* cubic ordered VCoSn₀.₂₅Si₀.₇₅ (space group P4̄3m): DFT (PBE) electron band mass 0.44 m_0